compound & case & method & remark & ΔE per adsorbed H$_{2}$O with respect to the clean film (negative when adsorption is favored) [eV] \\
\hline
free-standing (011) slab of polar orthorhombic (Pca21) ZrO$_{2}$ with 8 cation layers & polar axis along c, 5 H$_{2}$O adsorbed on each surface per 38 Å² cell & one-shot HSE06 on r²SCAN+rVV10 orbitals and geometries & the same calculation in r2SCAN+rVV10 missed its lab check; includes the effect of the field from its faces' net charge; rough, as the bare film leaves this phase & -0.759 \\